Calculated properties

DFT-PBE run on calcium monosilicide, (001) film, about 8 Å thick, with Sr for the outermost Ca finished: D(E) averaged from about 0.2 eV below to about 0.2 eV above E_F = 0.480 states/eV per atom
DFT-PBEsol run on NiAs-type IrSn (space group P63/mmc), (10-10) surface, 10.4 Å film finished: electron work function = 4.49 eV
DFT (LDA) run on Pd1 Pt1 Si2 (010) (space group #31), 11.1 Å film finished: electron work function = 5.14 eV
DFT-PBEsol run on barium titanate (space group #6), Vac_O⁰ (next to 2 Ti), 30-atom cell (remark: doubtful: the cells may differ in a second way, such as a distortion that only some of them made, so their differences needn't come from the stated change) finished: average outward displacement of the defect's nearest neighbors = 0.138 Å, largest host-atom relaxation distance = 0.196 Å